## CaY₂Ru [P4/mmm, #123]
HSE results
remark: doubtful: it includes the strain energy of another functional's geometry
formation energy per atom: -0.3 eV per atom

## Ir₂O₂F₃ [C2/c, #15]
r2SCAN+D3(BJ) results
formation energy per atom: -1.3 eV per atom

## Ti4Pt4Ge3Si [Cm], neutral Ti vacancy (site 1 of 4), 36-atom cell, from the pure elements
r2SCAN+D3(BJ)-ATM results
remark: doubtful: it includes the strain energy of another functional's geometry
defect formation energy: 4.7 eV

## CuCdAlS₃ [Cm, #8], (010) surface plane, slab thickness = 3.8 Å
r²SCAN results
IP: 5.5 eV

## Ba₂CaS₃ [P3̄m1, #164], La substituting for Ba, doped with 12.5% lanthanum
r²SCAN results
a-axis length: 4.331 Å
c-axis length: 10.65 Å
doped-site bond distance d_avg, averaged over the 6 nearest neighbours: 2.978 Å
volume change per atom: -2.530 %

## DyTlSe2 [R-3m]
HSE results
computed energy band gap: 0.0 eV

## GdTaO4 [P2/c]
HSE results
remark: doubtful: the step to a band edge, which was taken from another method's bands, may not hold here
computed max. energy gap near E_F: 5.718 eV
computed HOMO-LUMO gap: 5.718 eV

## Sr₂AgGe₂ [C2/m, #12], (001) surface plane, slab thickness = 9.8 Å
r²SCAN results
surface energy: 1.0 J m⁻²

## Nb₂VS₆ [Cm, #8]
r2SCAN+D3(BJ) results
magnetic moment: 0.3 μB per atom

## La₂NbIr₄Ge₃ [P4̄m2, #115]
BLYP results
density of states N(E) averaged over approximately E_F ± 0.4 eV: 0.626 states/eV per atom

## V₈Ir [I4/mmm, #139], (110) surface plane, slab thickness = 18.8 Å
r²SCAN results
surface energy: 3.0 J m⁻²

## Au4Ga3 [Fmm2]
N12 results
computed energy band gap: 0.0 eV